DFT results

r2SCAN+rVV10 run on one Br atom on free-standing graphene with a divacancy, at the transition state for passing through (remark: bonds of the sheet break open) finished: harmonic wavenumber of the guest with the sheet held still (highest mode) = 269 cm-1, harmonic wavenumber of the guest with the sheet held still (2nd highest mode) = 231 cm-1, harmonic wavenumber of the guest with the sheet held still (3rd highest mode, negative if imaginary) = -116 cm-1